According to rigid-ion Morse (force field), ordered Sr0.5Ca0.5TiO3 [I-42m] has a cell volume per atom of 11.7 Å³ per atom.

According to MACE-MPA-0 (machine-learned potential), Zr2CuSe4 [Fd-3m] has a cell volume per atom of 23.6 Å³ per atom.